Computed values

orthorhombic ordered Mg₀.₅Zn₀.₅Se in No. 31 by r2SCAN+rVV10 -> magnetic moment per atom 0.00 μB/atom
monoclinic ZnCu₂SiTe₂Se₂ in No. 5 by r²SCAN -> cell volume per atom 23.8 Å3/atom
(112̄1)-oriented hcp Hf surface in No. 194 by r²SCAN -> work function 3.40 eV [expt.: Hf (P63/mmc): work function = 3.9 eV (commercially pure, 0.2-3% Zr)]
trigonal CrScTeO₆ in No. 150 by r²SCAN -> K0 183 GPa
hexagonal GaCaGe in No. 194 by GGA-PBEsol -> smallest principal value of the phonon-limited resistivity tensor at 300 K 57.37 μΩ·cm, ratio of the largest to the smallest principal resistivity 1.25, phonon contribution to the electrical resistivity at 77 K (Ziman formula) 10.93 μΩ·cm, relative temperature coefficient of the electron-phonon resistivity, d(ln ρ)/dT, at 300 K 0.355 % per K, Drude relaxation time at 300 K 14.3 fs, plasma frequency (PBEsol) 2.36 eV
cubic CdRuY₄ in No. 216 by r²SCAN -> calculated VBM–CBM gap 0.00 eV
tetragonal Ga₂SiS in No. 122 by r2SCANh -> cell volume per atom 21.4 Å3/atom
orthorhombic CuIr₂Sm₂ in No. 71 by r2SCAN, quasi-harmonic to first order -> direction-averaged linear expansion coefficient αL(300 K) computed with the r2SCAN functional 10.62 ppm/°C, mean linear CTE (300–1000 K, r2SCAN) 10.9 ppm/°C, average Grüneisen parameter at 300 K (r2SCAN) 1.96, isochoric temperature derivative of pressure at 300 K from r2SCAN 3.99 MPa/K
monoclinic MoY₂O₆ in No. 15 by r2SCAN0 -> calculated direct band gap 4.61 eV, ρ 5.43 g/cm³, energy relative to the most stable decomposition products -45 meV atom⁻¹
SrPd2Zn2 in I4/mmm by G0W0@r2SCAN -> hot-electron lifetime at 2 eV (G0W0) 6.6 fs, single-shot GW inelastic MFP of excited electrons at 2 eV 4.5 nm, single-shot GW inelastic MFP of excited electrons at 5 eV 0.9 nm, hot-hole lifetime at 2 eV (G0W0) 15.5 fs, hole IMFP at 2 eV (G0W0) 3.6 nm
cubic AlFe₄Ge in No. 216 by r²SCAN -> magnetic moment per atom 1.71 μB/atom
rhombohedral TiNa₂TeO₆ in No. 146 by HSE -> ΔHf -1.99 eV per atom